DFT results

We ran CHGNet 0.3.0 (machine-learned potential) on CdHg$_5$Te$_6$ (P3m1, #156) (+1.6% uniaxial strain along [0001]) and found that its cell volume per atom is 36.9 Å³ per atom.
When Hf$_2$TiS$_5$Se (Cm, #8) (+4.5% uniaxial strain along [100]) is calculated with HSE06+D3(BJ), the cell volume per atom is 21.2 Å³ per atom.
When Ba$_3$Ca$_3$Bi$_2$SbH$_3$ (R32, #155) is calculated with DFT-HSE06, the cell volume per atom is 29.2 Å³ per atom.
When Y$_2$Fe$_2$BC (Imma, #74) is calculated with r2SCAN+rVV10, the cell volume per atom is 15.3 Å³ per atom.
We ran PET-OMat-S (machine-learned potential) on AgInSn2 (P4/mmm) and found that its cell volume per atom is 24.9 Å³ per atom.
We ran vdW-DF on Mo$_3$WO$_{12}$ (Cm, #8) (+2.4% biaxial strain in the (001) plane) and found that its cell volume per atom is 14.9 Å³ per atom.
We ran PET-OMAD-S (machine-learned potential) on HfIrAu$_2$ (P4/mmm, #123) and found that its cell volume per atom is 16.5 Å³ per atom.
We ran rev-vdW-DF2 on LaPdSn2Si (I4mm) and found that its cell volume per atom is 23.8 Å³ per atom.